DFT results

Crystal; Space group; Method; Enthalpy of formation [eV/atom]
Zn4MnSe5; P3m1; r2SCAN; -0.9
tetragonal Ba2Pt4AgSn3; P-4m2, tetragonal; r2SCAN; -0.7
CuMn5Br12; C2/m; r²SCAN+U+rVV10; -1.1
monoclinic Rb3GaF6; P21/c, monoclinic; r2SCAN; -3.0